- HfSr<sub>4</sub>O<sub>6</sub> (R-3c), V<sub>Hf</sub><sup>0</sup>, 44-atom supercell, referenced to the pure elements: r2SCAN formation enthalpy 15.00 eV
- GaPdLa (P-6m2), Al<sub>Ga</sub>, 1 out of 12: HSE06 ΔE<sub>sub</sub> 0.29 eV
- Y<sub>2</sub>O<sub>2</sub>BrI (P4mm), 2D form, 2 ML: HSE06+D3 (remark: doubtful) ionization potential 6.80 eV
- hexagonal ZrO (P-62m), (10-11) surface, 10.4 Å film: HSE06 E<sub>vac</sub> − E<sub>F</sub> 3.10 eV
- ordered CaMg<sub>1.5</sub>Zn<sub>0.5</sub> (R-3m), Au<sub>Zn</sub>, 1 out of 4: PBEsol ΔE<sub>sub</sub> -1.14 eV
- Ga<sub>2</sub>CoRu (Fm-3m), (110) slab, 10.3 Å thick film: LDA γ<sub>surf</sub> 2.06 J m-2
- m-HfO<sub>2</sub>, Y<sub>Hf</sub>, 12.5% Y substitution: PBEsol (remark: doubtful) total spin magnetic moment of the cell 0.186 Bohr magnetons, highest spin magnetic moment among all atomic sites 0.024 Bohr magnetons
- Sn4Se3S (Cm): rev-vdW-DF2 lowest photon energy hν with α ≥ 10 μm⁻¹ 1.080 eV, reflectivity at 589 nm 56.05 %, n(589 nm) 4.534, 589 nm extinction coefficient 3.263, n(193 nm) 0.965, 193 nm extinction coefficient 1.792
- Pm<sub>2</sub>O<sub>3</sub> (P-3m1), Pm<sub>i</sub><sup>0</sup>, supercell of 30 atoms: DD-RSH-CAM (remark: 4f levels left out) theoretical largest energy gap near the Fermi level 4.215 eV, theoretical E<sub>gap</sub> (HOMO-LUMO) 0.000 eV
- Mg5CdS6, (010) film, about 11 Å thick ({110} on the underlying cubic axes), with Se for the outermost S: LDA ionization potential 4.77 eV
- MnN (I4/mmm), As<sub>Mn</sub>, 1 out of 16: PBEsol density of states within about 0.4 eV of the Fermi energy 0.546 states/eV per atom, spin polarization near E<sub>F</sub> -2.01 %, total spin magnetic moment of the cell 3.084 Bohr magnetons, highest spin magnetic moment among all atomic sites 2.810 Bohr magnetons
- BaIr2BAs (I4mm), (100) surface, 11.9 Å film: PET-OMAD-S (machine-learned potential) γ<sub>surf</sub> 1.30 J m-2